Simulation summary

At the r2SCAN+U level, CoRh3O6 in Pna21 shows a largest atomic moment of 2.36 μB, a magnetisation of 0.00 T and a lead of parallel spins over the best other order of -7 meV per magnetic atom.

Experiment gives MnSi (B20, P213) an ordered moment of 0.4 μB (for Mn, approximate, helical ordered state). Experiment gives MnSi (P213) a saturation magnetisation of 0.188 T (field-induced saturation, low temperature). At the r2SCAN level, MnSi in P4/mmm shows a largest atomic moment of 1.71 μB, a magnetisation of 0.00 T, a size of the spin polarisation at Fermi level of 0.00 % and a lead of parallel spins over the best other order of -66.2 meV per magnetic atom.

According to r2SCAN, Y5C in P-6m2 has a largest atomic moment of 0.43 μB, a magnetisation of 0.03 T, a size of the spin polarisation at Fermi level of 9 % and a lead of parallel spins over the best other order of 45 meV per magnetic atom.

According to r2SCANh, Mg4V3O7 in R-3 has a largest atomic moment of 2.18 μB, a magnetisation of 0.00 T and a lead of parallel spins over the best other order of -255 meV per magnetic atom.

According to r2SCAN, Co2IrAl4 in P4/mmm (remark: the magnetic order is undecided) has a largest atomic moment of 0.46 μB, a magnetisation of 0.00 T, a size of the spin polarisation at Fermi level of 0.00 % and a lead of parallel spins over the best other order of -1 meV per magnetic atom.

At the r2SCAN level, SrCr3Ga5 in P3m1 shows a largest atomic moment of 3.50 μB, a magnetisation of 0.00 T, a size of the spin polarisation at Fermi level of 0.00 % and a lead of parallel spins over the best other order of -243 meV per magnetic atom.

According to PBEsol, NiPd6Sn in Fm-3m has a largest atomic moment of 0.68 μB, a magnetisation of 0.11 T, a size of the spin polarisation at Fermi level of 33 % and a lead of parallel spins over the best other order of 15 meV per magnetic atom.

According to PBEsol, Pr4Mn8GeSi3C4 in Pm (remark: 4f moments left out; the magnetic order is undecided) has a largest atomic moment of 1.29 μB, a magnetisation of 0.01 T, a size of the spin polarisation at Fermi level of 4 % and a lead of parallel spins over the best other order of -14 meV per magnetic atom.

At the r2SCAN+U+rVV10 level, NiW2O7 in P1 (remark: the magnetic order is undecided) shows a largest atomic moment of 1.68 μB, a magnetisation of 0.00 T and a lead of parallel spins over the best other order of -3 meV per magnetic atom.

According to r2SCAN+U, Cr2Ti3SiO10 in C2 has a largest atomic moment of 2.39 μB, a magnetisation of 0.00 T and a lead of parallel spins over the best other order of -49 meV per magnetic atom.

At the r2SCAN level, Nb4Cr3Cu3 in P-3m1 shows a largest atomic moment of 2.83 μB, a magnetisation of 0.00 T and a size of the spin polarisation at Fermi level of 0.00 %.

At the r2SCAN+rVV10 level, CuCoCr2Te6 in R3m (remark: the magnetic order is undecided) shows a largest atomic moment of 3.13 μB, a magnetisation of 0.29 T, a size of the spin polarisation at Fermi level of 37 % and a lead of parallel spins over the best other order of 0.0 meV per magnetic atom.

According to r2SCAN+rVV10, CoAlCrBSe6 in C2/m has a largest atomic moment of 2.86 μB, a magnetisation of 0.00 T, a size of the spin polarisation at Fermi level of 0.00 % and a lead of parallel spins over the best other order of -5 meV per magnetic atom.

According to r2SCAN+rVV10, CoFeSe3 in C2/m has a largest atomic moment of 3.16 μB, a magnetisation of 0.00 T, a size of the spin polarisation at Fermi level of 0.00 % and a lead of parallel spins over the best other order of -63 meV per magnetic atom.

According to r2SCAN, ZnHfRuO6 in P321 has a largest atomic moment of 1.23 μB, a magnetisation of 0.23 T, a size of the spin polarisation at Fermi level of 100 % and a lead of parallel spins over the best other order of 12 meV per magnetic atom.

At the PBEsol level, KSr7Ta2V6O24 in R-3m shows a largest atomic moment of 0.54 μB, a magnetisation of 0.00 T, a size of the spin polarisation at Fermi level of 0.00 % and a lead of parallel spins over the best other order of -13 meV per magnetic atom.

At the r2SCAN level, Ba5CuC2O2 in Cm (remark: the magnetic order is undecided) shows a largest atomic moment of 0.08 μB, a magnetisation of 0.01 T and a size of the spin polarisation at Fermi level of 14 %.

According to r2SCAN+U, NiAlTaO4(O2) in P21 has a largest atomic moment of 1.65 μB, a magnetisation of 0.00 T and a lead of parallel spins over the best other order of -12 meV per magnetic atom.

According to r2SCAN+U, CuCo2O3 in P3m1 has a largest atomic moment of 2.35 μB, a magnetisation of 0.00 T and a lead of parallel spins over the best other order of -92.7 meV per magnetic atom.

At the r2SCAN level, Cu2NiAlSe4 in I-4 shows a largest atomic moment of 1.24 μB, a magnetisation of 0.00 T, a size of the spin polarisation at Fermi level of 0.00 % and a lead of parallel spins over the best other order of -39 meV per magnetic atom.

At the r2SCAN+rVV10 level, Cr2Sn2S5 in Cmcm shows a largest atomic moment of 2.92 μB, a magnetisation of 0.40 T, a size of the spin polarisation at Fermi level of 90 % and a lead of parallel spins over the best other order of 42 meV per magnetic atom.

According to r2SCAN+U, MnScThO5 in Pc (remark: the magnetic order is undecided) has a largest atomic moment of 3.37 μB, a magnetisation of 0.47 T and a lead of parallel spins over the best other order of 0.0 meV per magnetic atom.

According to r2SCAN+U, Cu3VO6 in Cmc21 has a largest atomic moment of 0.70 μB, a magnetisation of 0.00 T and a lead of parallel spins over the best other order of -1 meV per magnetic atom.

According to r2SCAN, CeMnFeB6 in Imm2 has a largest atomic moment of 1.94 μB, a magnetisation of 0.00 T, a size of the spin polarisation at Fermi level of 0.00 % and a lead of parallel spins over the best other order of -91 meV per magnetic atom.